Simulation summary

Sr2RhFeSi2 in P-4m2 by PBEsol -> DOS within ~0.2 eV of E_F 0.736 states/eV per atom
LaGd5IrSe2 in Amm2 by r2SCAN -> DOS within ~0.2 eV of E_F 0.745 states/eV per atom, spin polarisation near the Fermi level 0.83 %, largest local magnetic moment (spin contribution) 7.499 μB
BaSrAu3Pb4As in Pmm2, on the lattice of BaSrAu3Al4As by HSE06 (remark: doubtful) -> DOS within ~0.2 eV of E_F 0.275 states/eV per atom
Ge1 O1 Pb3 in Pm3̄m, with the lattice vectors of Pb₃SiO by PBEsol+SOC -> DOS within ~0.2 eV of E_F 0.260 states/eV per atom
Cu1 Mg4 S5 in Immm by r2SCAN -> DOS within ~0.2 eV of E_F 0.369 states/eV per atom
Au1 Br4 K1 Rb1 in Pmmm by MS-PBEl -> DOS within ~0.2 eV of E_F 0.418 states/eV per atom
Co2 V1 in Immm by PBEsol+SOC -> DOS within ~0.2 eV of E_F 1.431 states/eV per atom, largest local magnetic moment (spin contribution) 0.769 μB, maximum absolute local orbital moment 0.038 μB
Ca1 In2 in P6₃/mmc, ε_biax = +4.5% in the (112̄0) plane, all other strains zero by r2SCAN -> DOS within ~0.2 eV of E_F 0.157 states/eV per atom, E(ε) − E(0) 30.72 meV per atom, average in-plane normal stress (+ tensile, − compressive) 3.636 GPa
Cu1 Ni1 Y1 Zn1 in R3m, +2% [112̄0] uniaxial strain, lateral dimensions fixed by optB88-vdW -> DOS within ~0.2 eV of E_F 0.574 states/eV per atom, mean carrier speed at the Fermi energy 5.052 10⁵ m/s
Co1 Ge1 Mg1 in P4/nmm by PBEsol -> DOS within ~0.2 eV of E_F 0.610 states/eV per atom
PbSiGe2 in Amm2, -0.8% uniaxial strain along [100] by PBEsol -> DOS within ~0.2 eV of E_F 0.097 states/eV per atom, E(ε) − E(0) 0.536 meV per atom, uniaxial normal stress (compression negative) -0.648 GPa
NiAs-type niobium(II) sulfide in P6₃/mmc, uniaxial strain ∥ [11̄00]: +1.5% by PBEsol -> DOS within ~0.2 eV of E_F 0.652 states/eV per atom, mean carrier speed at the Fermi energy 5.245 10⁵ m/s, E(ε) − E(0) 1.546 meV per atom, uniaxial normal stress (compression negative) 2.399 GPa
NpH2 in Fm-3m, +1.6% biaxial strain in the (001) plane by TASK (remark: not the ground state) -> DOS within ~0.2 eV of E_F 1.167 states/eV per atom, mean carrier speed at the Fermi energy 1.685 10⁵ m/s, spin polarisation near the Fermi level 80.00 %, largest local magnetic moment (spin contribution) 4.061 μB
C5 Ta1 Zr4 in I4/m by AM05 -> DOS within ~0.2 eV of E_F 0.208 states/eV per atom
Ga6 Mo1 Nb1 in P4/mmm, with the lattice vectors of NbMoAl₆ by OFR2 -> DOS within ~0.2 eV of E_F 0.250 states/eV per atom, spin polarisation near the Fermi level 55.03 %, largest local magnetic moment (spin contribution) 0.714 μB
C1 Mo1 Si1 Ti1 in R3m, at 1.5 gigapascals by PBEsol -> DOS within ~0.2 eV of E_F 0.787 states/eV per atom, mean carrier speed at the Fermi energy 3.524 10⁵ m/s